Compound, Symmetry, System, Functional, Energy of cleavage [J/m²]
InTe, R3m, "2D form, 3 layers", PBE+D3(BJ), 0.32
γ-GaSe, R3m, "sheet, 1 layer", PBE+D3(BJ), 0.31
GeSb₂Se₂Te₂, R3m, "2D form, 1 layer", optB88-vdW, 0.42
orpiment (As2S3), P21/c, "sheet, 1 layer", r²SCAN+D3(BJ), 0.29
ordered In₀.₅Ga₀.₅Se, R3m, "2D form, 3 layers", PBE+D3(BJ), 0.33
Sn2S3Se, Cm, "sheet, 1 layer", PBE+D3(BJ), 0.33
Sb4SeS5, Cm, "sheet, 2 layers", PBE+D3, 0.35
HfSSe, P3m1, "2D form, 2 layers", DFT-LDA, 0.21